Computed values

Ca2CuO2Cl2 (CCOC) (I4/mmm)
functional: r²SCAN
electron density of states mass: 2.8 m_e
effective density of conduction states at 300 K: 1.2e+20 per cm³
distance to the next conduction band of its spin: 3.33 eV
hole mass: 0.58 m_e
hole density of states mass: 2.5 m_e
effective density of valence states at 300 K: 1e+20 per cm³

Cu4 Ge4 Tm3 (Immm)
functional: r²SCAN
nearest neighbours (Cu–Ge): 2.45 Å
nearest neighbours (Tm–Ge): 2.89 Å